DFT results

We ran SOGGA on RaMnSbF [P4/nmm] (remark: not the ground state) and found that its computed bandgap energy is 0.00 eV.